In$_{0.5}$Ga$_{0.5}$P(001) 2×2 surface with spectator H adatoms away from the reaction site, reaction CH3* → CH3(g) (desorption of a radical) at a surface P atom, one H on each dimer, a neighbouring P bears H, 1.28 nm² cell | rev-vdW-DF2//r2SCAN+rVV10 (remark: not checked against measurements; one random arrangement of the alloy) | desorption energy (E$_{des}$): 3.12 eV
otherwise clean GaAs(001)-c(4×4)β, reaction H* → H(g) (desorption of a radical) at a surface As atom, a neighbouring As bears nothing, the dimer is the middle one of its block, 1.28 nm² cell | r2SCAN+rVV10 (remark: not checked against measurements; includes a rearrangement of the surface; the surface rearranged as it relaxed) | desorption energy (E$_{des}$): 1.74 eV